## amorphous indium-zinc oxide (1:2 In:Zn), O atom (bonded to 3 In at 2.10 to 2.19 Å), defect-free, melt-quenched sample 6
r2SCAN with semicore states results
remark: such values missed their lab check; a learned potential made the glass
¹⁷O C_Q: 3.50 MHz

## bare hexagonal La2O3(0001), O atom (bonded to C, and to La of the surface; accepting an H bond from O) of intact adsorbed acetylacetone (enol), coverage 0.83 per nm²
HSE06 ΔSCF on r2SCAN+rVV10 geometries results
remark: its lab check passed, but had no case like this; at best metastable, as a reacted form is lower; a little less sure, as it converged slowly
BE(O 1s) relative to E_vac of the surface prior to adsorption (single-line experimental calibration): 535.34 eV

## cleavage of the Mn(CF3)(CO)3–CO bond in gas-phase Mn(CF3)(CO)4
r2SCAN-D4//ωB97X-D3(BJ) results
remark: not checked against measurements
BDE at 0 K: 1.65 eV

## homogeneous gas-phase protolytic reaction between In(CH3O)Cl2 and CH3OH producing In(CH3O)2Cl and HCl
PW6B95-D3(BJ)//ωB97X-D3(BJ) results
ΔrH(298 K): 86.9 kJ mol⁻¹